Calculated properties

[PET-MAD-S 1.6 (machine-learned potential)] Ta2GaC (R-3m): second-order elastic constant C44 = 52.18 GPa, isotropic Poisson ratio (VRH) = 0.331, vL (polycrystal) = 4.440 km s⁻¹, isotropic aggregate VS = 2.232 km s⁻¹, Debye temperature from elastic constants = 307.9 K
[EAM (force field)] tetragonal Pt2AuCu (P4/mmm): second-order elastic constant C44 = 68.19 GPa, isotropic Poisson ratio (VRH) = 0.398, vL (polycrystal) = 3.774 km s⁻¹, isotropic aggregate VS = 1.552 km s⁻¹, Debye temperature from elastic constants = 215.0 K
[MACE-MPA-0 (machine-learned potential)] ZnAc2O4 (I4/mmm): second-order elastic constant C44 = 52.20 GPa, isotropic Poisson ratio (VRH) = 0.304, vL (polycrystal) = 4.713 km s⁻¹, isotropic aggregate VS = 2.502 km s⁻¹, Debye temperature from elastic constants = 336.7 K
[PET-MAD-S 1.6 (machine-learned potential)] trigonal LiCaScF6 (P3): second-order elastic constant C44 = 62.68 GPa, isotropic Poisson ratio (VRH) = 0.290, vL (polycrystal) = 6.588 km s⁻¹, isotropic aggregate VS = 3.584 km s⁻¹, Debye temperature from elastic constants = 543.6 K
[PET-OMAD-S (machine-learned potential)] trigonal ScAl5N6 (P3m1): second-order elastic constant C44 = 74.21 GPa, isotropic Poisson ratio (VRH) = 0.289, vL (polycrystal) = 9.550 km s⁻¹, isotropic aggregate VS = 5.200 km s⁻¹, Debye temperature from elastic constants = 775.3 K
[PET-OMat-S+D3(BJ) (machine-learned potential)] CuIn2SbSe2 (I-4m2): second-order elastic constant C44 = 26.84 GPa, isotropic Poisson ratio (VRH) = 0.336, vL (polycrystal) = 3.642 km s⁻¹, isotropic aggregate VS = 1.810 km s⁻¹, Debye temperature from elastic constants = 199.9 K
[PET-OMAD-S (machine-learned potential)] Y2VBiO8 (I-4m2): second-order elastic constant C44 = 31.85 GPa, isotropic Poisson ratio (VRH) = 0.347, vL (polycrystal) = 5.703 km s⁻¹, isotropic aggregate VS = 2.759 km s⁻¹, Debye temperature from elastic constants = 380.0 K
[PBEsol] tetragonal RbBa2SbO (P4/mmm): second-order elastic constant C44 = 20.13 GPa, isotropic Poisson ratio (VRH) = 0.238, vL (polycrystal) = 3.683 km s⁻¹, isotropic aggregate VS = 2.160 km s⁻¹, Debye temperature from elastic constants = 226.9 K
[PBEsol] PbSnSSe (R3m): second-order elastic constant C44 = 50.74 GPa, isotropic Poisson ratio (VRH) = 0.263, vL (polycrystal) = 3.786 km s⁻¹, isotropic aggregate VS = 2.146 km s⁻¹, Debye temperature from elastic constants = 239.8 K
[MACE-MPA-0 (machine-learned potential)] rhombohedral Ag2SrCdCl6 (R3): second-order elastic constant C44 = 5.34 GPa, isotropic Poisson ratio (VRH) = 0.414, vL (polycrystal) = 3.345 km s⁻¹, isotropic aggregate VS = 1.283 km s⁻¹, Debye temperature from elastic constants = 144.2 K
[MACE-MPA-0 (machine-learned potential)] tetragonal Cd2GeS4 (I-42m): second-order elastic constant C44 = 19.14 GPa, isotropic Poisson ratio (VRH) = 0.322, vL (polycrystal) = 3.455 km s⁻¹, isotropic aggregate VS = 1.770 km s⁻¹, Debye temperature from elastic constants = 199.0 K
[rigid-ion Morse (force field)] rhombohedral SrAl2TiO6 (R-3): second-order elastic constant C44 = 27.26 GPa, isotropic Poisson ratio (VRH) = 0.292, vL (polycrystal) = 6.774 km s⁻¹, isotropic aggregate VS = 3.674 km s⁻¹, Debye temperature from elastic constants = 522.4 K